Calculated properties

Calculations on a Fe atom occupying a vanadium lattice site in hafnium titanium vanadium sulfide Hf2TiV2S10 (P-3m1, No. 164) (1 in 6) with HSE06 hybrid DFT (remark: doubtful: it includes the strain energy of another functional's geometry) yield an energy of substitution of 2.57 eV.
Calculations on Fe3Pd5 intermetallic (P4/mmm, No. 123) with PBEsol+SOC yield a net magnetic moment μ of 1.33 μ_B/atom.